Calculated properties

DFT (PBE) run on cesium thallium iron fluoride Cs2TlFeF6 (Fm-3m) finished: V/N = 20.7 Å^3/atom
DFT (r2SCAN) run on Cd3MgS2Te2 (11-20) surface (R3m), 4.3-Å-thick slab finished: IP = 6.00 eV
DFT (PBE) run on Pt-Ni compound PtNi3, (111)-cut slab, ~8 Å thick finished: density of states within about 0.2 eV of the Fermi energy = 1.666 states/eV per atom, spin polarization P close to the Fermi level = -76.23 %, largest atomic spin magnetic moment = 0.813 Bohr magnetons
DFT (PBEsol) run on gallium aluminum antimonide GaAl2Sb3 (Cm), Se_{Sb} center (next to 2 Al and 2 Ga), 1 out of 15 finished: calculated largest energy gap near the Fermi level = 0.458 eV, calculated E_gap (HOMO-LUMO) = 0.000 eV